Simulation summary

Ni3IrGeSi3 [R3] was studied in r²SCAN, where its electronic density of states near the Fermi level (within about 0.4 eV) equals 0.308 states/eV per atom.

The neutral point defect Se_Pd (site 2 of 2) in Pd3PtSe8 [C2/m] (36-atom cell, from the pure elements) was studied in HSE06 (remark: doubtful: it includes the strain energy of another functional's geometry), where its energy of formation equals 1.7 eV.

Within r²SCAN+D3(BJ)-ATM, the Cd2BeO3(110) surface [Cmc2_1] (15.0 Å film) is found to have a calculated minimum direct energy gap of 0.833 eV.

Within LDA, the ordered In0.6Ga0.4As0.4Sb0.6(11-20) surface [R3m] (8.8 Å film) is found to have an E_vac − E_VBM of 4.8 eV.

ZrCu2F8 [I422] was studied in SevenNet-l3i5 (machine-learned potential), where its softest optical mode frequency at q = 0 (negative if unstable) equals 49.74 cm⁻¹.

the GaIn2PSb2(100) surface [I-4m2] (10.9 Å film) was studied in PET-MAD-S 1.6 (machine-learned potential), where its specific surface energy equals 0.5 J m-2.

Within r²SCAN, the point defect C_P (site 1 of 4) in ordered InP0.5As0.5 [R3m] (1 in 12) is found to have a unit-cell parameter a of 4.218 Å, a c lattice constant of 82.91 Å, an average of the 4 shortest interatomic distances from the doping site of 2.240 Å and a volume change per atom of -1.782 %.

Within PBEsol+SOC, the (0001) surface of Co2Pt3Ni [P-3m1] (6.4 Å film) is found to have a maximum spin magnetic moment on a single atom of 1.994 Bohr magnetons and a largest magnitude of the atomic orbital moment μL of 0.099 Bohr magnetons.

Within HISS, a (110) film of Al2RhNb (about 8 Å thick (on the ordered crystal's own axes), with Co for the outermost Al) is found to have an electronic density of states near the Fermi level (within about 0.2 eV) of 0.406 states/eV per atom, a spin polarisation in the vicinity of the Fermi level of -0.27 % and a maximum spin magnetic moment on a single atom of 1.877 Bohr magnetons.

Within LDA, the NaCl-type gadolinium phosphide(110) surface (10.0 Å film) is found to have a work function of 3.8 eV.

Within PBEsol, ScYO4 [Cm] is found to have a calculated minimum direct energy gap of 3.589 eV.

Within mBEEF, CoFe3NbZr [R3m] (remark: not the ground state; doubtful: it includes the strain energy of another functional's geometry) is found to have a formation energy from the elements of -0.1 eV per atom.

A (100) film of CoPt2Ni (about 9 Å thick ({110} on the underlying tetragonal axes)) was studied in HSE06, where its work function equals 4.8 eV.

The (100) surface of ZnSe [Pmmn] (6.0 Å film) was studied in PBEsol, where its specific surface energy equals 0.4 J m-2. In experiments on ZnSe (F-43m), the surface energy is 0.6 J/m² ((110) face, fracture energy, fracture experiments).

Within SevenNet-0 (machine-learned potential), forsterite (magnesium orthosilicate) [Pnma] is found to have a formation energy from the elements of -2.9 eV per atom. Experimentally, it has a formation enthalpy of -2174 kJ/mol (298 K).

Within HSE06, the AgPdZr(110) surface [I4mm] (9.8 Å film) is found to have an electronic density of states near the Fermi level (within about 0.2 eV) of 0.458 states/eV per atom.

A sheet of TiHf2Se6 [P-31m] (1 layer) was studied in rVV10, where its formation energy from the elements equals -1.1 eV per atom.

A (0001)-oriented surface of CaO (quicklime) [P6_3/mmc] (9.5 Å film) was studied in HISS, where its electron affinity equals 0.9 eV. In the lab, CaO (Fm-3m) shows an electron affinity of 1 eV.

ZrMgN2 [I4_1/amd] was studied in HISS, where its calculated minimum direct energy gap equals 2.171 eV.

The point defect Na_Pd in B2 AlPd [Pm-3m] (1 in 16) was studied in HSE06, where its substitutional energy equals 3.1 eV.

Within Hartree-Fock, Ag substituting for Cu in KNaCuAs [P21/m] (1 in 8) is found to have a calculated max. energy gap near EF of 6.731 eV and a calculated HOMO-LUMO energy gap ΔEHL of 6.731 eV.

the ordered Mg0.5Cd0.5O(010) surface [Pmmn] (9.0 Å film) was studied in r²SCAN+D3(BJ), where its specific surface energy equals 1.0 J m-2.

The neutral point defect V_O (2-fold site) in Hg2Sb2O7 (mercury pyroantimonate) [Fd-3m] (44-atom cell) was studied in HSE06, where its calculated max. energy gap near EF equals 1.346 eV and its calculated HOMO-LUMO energy gap ΔEHL equals 1.346 eV.

Within HSE06, AlCu2Ni3 [P-3m1] is found to have a calculated bandgap of 0.0 eV.